Calculated properties

Sr3Co(CN)3 (P6_3/m, no. 176) | r2SCAN | calculated density 3.78 g/cc | energy relative to competing phases -94 meV atom⁻¹ | energy of cohesion 5.47 eV per atom
LuTiTaO6 (Pna21) | r2SCAN | calculated density 8.07 g/cc | energy relative to competing phases -6 meV atom⁻¹ | energy of cohesion 7.24 eV per atom
HfNbC2 (R-3m, no. 166) | r2SCAN | calculated density 10.38 g/cc | energy relative to competing phases -5 meV atom⁻¹ | energy of cohesion 7.90 eV per atom | electronic DOS g(EF) 0.31 per eV per atom
Ba3Zn3Ga2 (Cmcm, no. 63) | r2SCAN | calculated density 5.33 g/cc | energy relative to competing phases 35 meV atom⁻¹ | energy of cohesion 2.35 eV per atom | electronic DOS g(EF) 0.62 per eV per atom
Pd13Ga5 (C2/m) | r2SCAN | calculated density 10.90 g/cc | energy relative to competing phases -3 meV atom⁻¹ | energy of cohesion 4.31 eV per atom | electronic DOS g(EF) 0.24 per eV per atom
La3ScO6 (Ia-3, no. 206) | r2SCAN | calculated density 5.57 g/cc | energy relative to competing phases 119 meV atom⁻¹ | energy of cohesion 6.93 eV per atom
HgNO2 (P21/c) | r2SCAN+rVV10 | calculated density 6.37 g/cc | energy relative to competing phases 149 meV atom⁻¹ | energy of cohesion 3.01 eV per atom
Bi2AsS2 (P-1, no. 2) | r2SCAN+D4 | calculated density 6.67 g/cc | energy relative to competing phases 186 meV atom⁻¹